Ca₂MgTeO₆ [C2/m, No. 12] was studied in r2SCAN, where its mean atomic volume equals 12 Å³ per atom. Within r2SCAN+rVV10, the (100) face of Zr₃PtC [Pnma, No. 62] is found to have a specific surface energy of 2.4 J/m2.